Calculations on wurtzite ZnO (P63mc) (+2% biaxial strain in the (0001) plane) with DFT (PBEsol) yield an electron effective mass m* of 0.14 m₀. Experimentally, unstrained ZnO (wurtzite, P63mc) has an electron mass of 0.27 m_e.
With EAM (force field), we obtain for CuAl$_{5}$ (P4/mmm) a cell volume per atom of 15.9 Å³ per atom.